Calculated properties

When chalcopyrite-type CuPN₂ (-2.4% uniaxial strain along [001]) is calculated with WC, the CBM effective mass is 0.40 mₑ.
When W₃S₂Se₂Te₂ (P3m1, #156) (at 0.5 GPa) is calculated with HSE06+D3, the CBM effective mass is 0.54 mₑ.
When C₅H₆N₂O₄ (P1̄, #2) (at 6 GPa) is calculated with r2SCAN+D3(BJ)-ATM (remark: doubtful), the CBM effective mass is 2.32 mₑ.
We ran vdW-DF-cx on C₆H₂₂Br₄N₂Sn (P1̄, #2) (at 3 GPa) and found that its CBM effective mass is 1.18 mₑ.
When the rubidium potassium sodium antimonide RbKNaSb (P6₃mc, #186) is calculated with PBEsol, the CBM effective mass is 0.11 mₑ.
When the barium indium oxide BaIn₂O₄ (R3̄m, #166) (+5.4% shear strain between [1-100] and [11-20]) is calculated with rev-vdW-DF2, the CBM effective mass is 0.37 mₑ.
We ran HSE06 on davemaoite (CaSiO₃) (Pm3̄m, #221) (at 3 GPa) and found that its CBM effective mass is 0.38 mₑ.
When C₆H₂Br₂N₂O (P2₁2₁2₁, #19) is calculated with rVV10, the CBM effective mass is 4.08 mₑ.
When C₁₀H₈N₂S₂ (P2₁/c, #14) (at 4.5 GPa) is calculated with rVV10 (remark: doubtful), the CBM effective mass is 1.06 mₑ.
We ran r2SCAN+rVV10 on C₄Cl₃CoO₄Ge (R3, #146) and found that its CBM effective mass is 2.42 mₑ.
When Mg₆Cd₂S₅Te₃ (P3m1, #156) (-0.5% biaxial strain in the (0001) plane) is calculated with r2SCAN, the CBM effective mass is 0.29 mₑ.
We ran MS0 on the lead magnesium sulfide Pb₃MgS₄ (Pmm2, #25) and found that its CBM effective mass is 0.21 mₑ.
We ran HSE06 on the magnesium tantalum oxide Mg₂Ta₂O₇ (C2/m, #12) and found that its CBM effective mass is 1.71 mₑ.
When Mg₄HgSe₂Te₃ (R3m, #160) (-0.8% uniaxial strain along [11-20]) is calculated with AM05, the CBM effective mass is 0.13 mₑ.
When the calcium lanthanum tin oxide CaLa₂SnO₆ (R3̄, #148) is calculated with SG4, the CBM effective mass is 0.56 mₑ.
When the zinc sulfide ZnS (P6₃mc, #186) (+2.4% uniaxial strain along [11-20], other dimensions held) is calculated with PBEsol, the CBM effective mass is 0.16 mₑ. When unstrained ZnS (phase not stated) is measured, the electron mass is 0.28 m_e (at Γ).
When the lutetium silver oxide LuAgO₂ (P6₃/mmc, #194) is calculated with r2SCAN-L, the CBM effective mass is 0.52 mₑ.
We ran r2SCAN on the sodium lithium iridium hydride NaLi₂IrH₆ (P3̄m1, #164) and found that its CBM effective mass is 0.57 mₑ.
When GaAl4As2Sb3 (I-4m2) is calculated with PBEsol (remark: doubtful), the CBM effective mass is 0.18 mₑ.
When brookite TiO₂ (Pbca, #61) (-0.75% uniaxial strain along [100]) is calculated with GFN1-xTB (tight binding) (remark: doubtful), the CBM effective mass is 2.80 mₑ. Experiment gives unstrained TiO2 (anatase, I41/amd) an electron mass of 1 m_e (approximate).
We ran r2SCAN on AuRbCs₄O₂Se (P4/mmm, #123) and found that its CBM effective mass is 0.91 mₑ.
When SrSbO₃ (C2/m, #12) is calculated with LDA, the CBM effective mass is 0.35 mₑ.
We ran LDA on Bi₆O₈S (R3̄, #148) and found that its CBM effective mass is 0.37 mₑ.
We ran HSE06+D3(BJ) on C₁₀H₄N₂S₂ (P2₁/c, #14) and found that its CBM effective mass is 2.45 mₑ.
When Mg6TeSe5 (C2/m) is calculated with r2SCAN (remark: doubtful), the CBM effective mass is 0.29 mₑ.
We ran PBEsol on ZnMg₄S₄Se (R3m, #160) and found that its CBM effective mass is 0.20 mₑ.
We ran r2SCAN on hexagonal Ga₂S₃ (P6₁, #169) and found that its CBM effective mass is 0.28 mₑ.
When the copper silver niobium oxide Cu₃AgNb₄O₁₂ (P1, #1) is calculated with PBEsol, the CBM effective mass is 0.96 mₑ.
When C₂₂H₁₂S₂ (P2₁, #4) is calculated with HSE06+D3(BJ), the CBM effective mass is 1.77 mₑ.
We ran r2SCAN on PbBaPCl (R3m, #160) and found that its CBM effective mass is 0.31 mₑ.
We ran r2SCAN on ZnSe (R3m) and found that its CBM effective mass is 0.13 mₑ. When ZnSe (F-43m) is measured, the electron mass is 0.16 m_e (zone-centre band edge, estimated for 0 K).
We ran MS-PBEl on 1T-SnSe₂ (P3̄m1, #164) (+1.5% biaxial strain in the (10-10) plane) and found that its CBM effective mass is 0.41 mₑ. As measured, unstrained SnSe2 (trigonal, P-3m1) has an electron mass of 2.9 m_e (density-of-states).